Calculated properties

a regular Al-O bond near the interface of Al2O3 on Ge(001) (0.9 Å into the amorphous Al2O3 from interface 1, the upper (001) face of Ge against Al2O3, total charge 0, reaction: Al-O + H2O → Al-OH + H-O) was studied in DFT-r2SCAN (remark: one path at one site in one model; an end point may not be fully relaxed; the path dips below its start; not checked against measurements), where its energy of the reaction-path starting point relative to the neutral site and H$_{2}$O at infinite separation equals -0.38 eV.